r²SCAN run on ThPt4Ga6 (P-6m2) finished: E_form = -0.81 eV per atom
r²SCAN run on YCo2Ge2 (I4/mmm) finished: formation energy of the most stable exchange antisite pair = 2.41 eV
GGA-PBEsol run on (010) NaSrFeF6 surface (P2_12_12_1) finished: surface energy = 0.41 J/m^2
r²SCAN run on (11-20) CuPt-ordered GaAlAs2 surface finished: surface energy = 0.78 J/m^2
derived from HSE06, and from the study of doping limits (r2SCAN+rVV10, against HSE06's band edges) run on Ge3TeSe2 (C2/m) finished: energy difference between the n-type and p-type doping limits = 1.31 eV
PBE0 run on Li8TaNb7O24 (R3) finished: volume = 10.5 Å³ per atom
r²SCAN run on MoCd8Zn7Si16P32 (I-4) finished: net magnetization = 0.00 μ_B/atom
GGA-PBEsol run on Hf3Al3C5 (P6_3/mmc) finished: ρ_calc = 8.70 g/cm3, energy relative to the most stable decomposition products = -3 meV per atom, electronic DOS g(E_F) = 0.08 per eV per atom
DFT-LDA run on HfTaAlC (P-6m2) finished: volume = 14.7 Å³ per atom
r²SCAN run on Ba4TiN4 (P-1) finished: volume = 21.2 Å³ per atom
r2SCAN+rVV10 run on CsMg4P3 (P4/mmm) finished: E_form = -0.81 eV per atom
r²SCAN run on Ti5N4 (I4/m) finished: volume = 10.5 Å³ per atom
r²SCAN run on Rh3Te2 (Cmcm) finished: ρ_calc = 10.39 g/cm3, energy relative to the most stable decomposition products = 36 meV per atom, crystal binding energy relative to isolated atoms = 4.45 eV per atom, electronic DOS g(E_F) = 0.62 per eV per atom
the study of doping limits (r2SCAN, against HSE06's band edges) run on BaSiN2 (Cmce) finished: E_CBM − E_pin for n-type doping = 0.64 eV, p-type doping limit relative to the valence band maximum = 0.11 eV, higher of the two doping limits, each measured into the gap from its band edge = 0.64 eV
r²SCAN run on Y4Al2O (I4/mmm) finished: compression modulus = 71 GPa
HSE run on CuBe2GaS4 (I-4) finished: calculated smallest direct gap = 3.38 eV, calculated SOC-corrected band gap = 3.37 eV
r2SCAN+rVV10 run on half-Heusler ScRhTe finished: volume = 20.4 Å³ per atom
r²SCAN run on RbAg3Al2 (Cmcm) finished: modulus of rigidity = 24 GPa, Young's modulus = 60 GPa
r2SCAN+rVV10 run on Mg3In2S6 (R3) finished: compression modulus = 39 GPa
GGA-PBEsol run on scandium monogermanide (ScGe) (Cmcm), (010) face finished: WF = 2.85 eV
r²SCAN run on La4B6O15 (C2/c) finished: compression modulus = 158 GPa
r2SCAN+rVV10 run on BeSiO3 (P21), neutral Si vacancy finished: total magnetic moment difference (cell with one vacancy minus perfect cell) = 0.00 μ_B
DD-r2SCANH with spin-orbit coupling run on AuSeO3 (P-1) finished: DD-r²SCANH direct–fundamental gap difference E_g,dir − E_g = 0.15 eV
r²SCAN run on Y2ReAl3 (P6_3/mmc) finished: volume = 19.5 Å³ per atom